r2SCAN meta-GGA run on Ru in No. 194, W_Ru-O_i pair, 96-site cell, d_pair = 3.14 Å, 2 host neighbors in common, CN(O–Ru) = 4 (remark: not checked against measurements; the interaction reaches far, so further shells and periodic images may matter) finished: pair binding energy (positive when binding is favorable) = -0.076 eV
r2SCAN meta-GGA run on Mo in No. 229, substitutional Al-S pair (both on Mo sites), 108 sites, pair separation 3.08 Å, site-to-site distance 2.73 Å, zero shared host neighbours (remark: this method missed its lab check on indium's pairs in Cu and Ag; may not be converged with the k-mesh) finished: pair binding energy (positive when binding is favorable) = -0.157 eV
RPBE on rescaled r2SCAN geometries run on Cu in No. 225, substitutional Ni-Cl pair (both on Cu sites), 108-site cell, d_pair = 3.72 Å, site-to-site distance 3.57 Å, 4 host neighbors in common (remark: the same calculation in r2SCAN missed its lab check on indium's pairs in Cu and Ag) finished: pair binding energy (positive when binding is favorable) = -0.021 eV